DFT results

| Compound | Space group | System | Functional | Remark | Result |
|---|---|---|---|---|---|
| Sr6AlInO2 | Fm-3m | - | PBEsol | - | density of states N(E) averaged over approximately EF ± 0.2 eV 0.986 states/eV per atom |
| PtCu5 | P2/m | - | optB88-vdW+SOC | - | density of states N(E) averaged over approximately EF ± 0.2 eV 0.318 states/eV per atom |
| YbRuIn2 | Cmcm | - | r2SCAN | doubtful | density of states N(E) averaged over approximately EF ± 0.2 eV 1.919 states/eV per atom |
| Nb5W4Mo | P4/mmm | - | N12 | - | density of states N(E) averaged over approximately EF ± 0.2 eV 0.673 states/eV per atom |
| Nb2TiSiC4 | P3m1 | - | vdW-DF3-opt2 | - | density of states N(E) averaged over approximately EF ± 0.2 eV 0.489 states/eV per atom |
| RaN2 | C2/c | +1.5% (010) biaxial strain | PBEsol | - | density of states N(E) averaged over approximately EF ± 0.2 eV 0.570 states/eV per atom; strain-induced change in total energy 1.986 meV per atom; average in-plane normal stress (+ tensile, − compressive) 1.240 GPa |
| LaNiCoSn2 | P4/nmm | - | r²SCAN+rVV10 | - | density of states N(E) averaged over approximately EF ± 0.2 eV 0.687 states/eV per atom; spin polarization ratio near the Fermi energy -15.90 %; largest single-site spin moment (m_max) 1.236 μB |
| Cu3Au-type PdCu3 | - | under uniaxial strain of -1.5% in the [110] direction | WC | doubtful: the k-mesh, or the interpolation on it, may be too coarse | density of states N(E) averaged over approximately EF ± 0.2 eV 0.363 states/eV per atom; average vF 7.061 10⁵ m/s |
| Co3Rh3Pt2 | Pmm2 | fixed Fe3Co3Pt2 cell | r2SCAN | - | density of states N(E) averaged over approximately EF ± 0.2 eV 0.719 states/eV per atom; spin polarization ratio near the Fermi energy -31.07 %; largest single-site spin moment (m_max) 2.148 μB |
| TaPd2Cu | P4/mmm | fixed TaAu2Cu cell | LAK | - | density of states N(E) averaged over approximately EF ± 0.2 eV 0.570 states/eV per atom; average vF 4.609 10⁵ m/s |
| CoIr3 | Pm-3m | - | r2SCAN | - | density of states N(E) averaged over approximately EF ± 0.2 eV 1.373 states/eV per atom; average vF 4.125 10⁵ m/s; GH 202.1 GPa; polycrystalline Young's modulus (Hill) 508.4 GPa; C11 560.1 GPa; C12 245.1 GPa |
| Sr3WSe6 | C2/m | - | WC | - | density of states N(E) averaged over approximately EF ± 0.2 eV 0.258 states/eV per atom |
| Zr2RuPt3Si4 | P-4m2 | - | r2SCAN | - | density of states N(E) averaged over approximately EF ± 0.2 eV 0.325 states/eV per atom |
| MnIrCoGe | F-43m | - | HSE12s | - | density of states N(E) averaged over approximately EF ± 0.2 eV 0.322 states/eV per atom; spin polarization ratio near the Fermi energy 6.88 %; GH 71.57 GPa; polycrystalline Young's modulus (Hill) 187.2 GPa; C11 222.8 GPa; C12 132.7 GPa |
| Hf2Pt6B | Fm-3m | - | PBEsol | - | density of states N(E) averaged over approximately EF ± 0.2 eV 1.004 states/eV per atom |
| Co3Pd4Ni | Pmm2 | under uniaxial strain of -0.5% in the [010] direction | HSE12s | - | density of states N(E) averaged over approximately EF ± 0.2 eV 0.330 states/eV per atom; spin polarization ratio near the Fermi energy -38.11 %; largest single-site spin moment (m_max) 2.654 μB |
| LaPtInO6 | P312 | - | OFR2 | - | density of states N(E) averaged over approximately EF ± 0.2 eV 0.808 states/eV per atom |
| Sc2SbS | R-3m | fixed Sc2BiS cell | r2SCAN | - | density of states N(E) averaged over approximately EF ± 0.2 eV 0.469 states/eV per atom; average vF 4.706 10⁵ m/s |
| Pt2NiAl3 | R3m | - | r²SCAN+rVV10 | - | density of states N(E) averaged over approximately EF ± 0.2 eV 0.450 states/eV per atom |
| MoPt3 | I4/mmm | - | LDA | - | density of states N(E) averaged over approximately EF ± 0.2 eV 0.779 states/eV per atom; average vF 4.230 10⁵ m/s |
| Sn3Te4 | R-3m | (0001) in-plane biaxial strain of +1.5%, no out-of-plane cell relaxation | LDA | - | density of states N(E) averaged over approximately EF ± 0.2 eV 0.291 states/eV per atom; strain-induced change in total energy 4.439 meV per atom; average in-plane normal stress (+ tensile, − compressive) 1.468 GPa |
| CaCuAs | P63/mmc | - | LDA | - | density of states N(E) averaged over approximately EF ± 0.2 eV 0.110 states/eV per atom |
| FeCoNi3 | Imm2 | - | r2SCAN | - | density of states N(E) averaged over approximately EF ± 0.2 eV 0.656 states/eV per atom; spin polarization ratio near the Fermi energy -58.32 %; largest single-site spin moment (m_max) 3.016 μB |
| Co4PtRh3 | R3m | under 2.5 GPa | PBEsol | - | density of states N(E) averaged over approximately EF ± 0.2 eV 1.246 states/eV per atom; spin polarization ratio near the Fermi energy -17.31 %; largest single-site spin moment (m_max) 1.797 μB |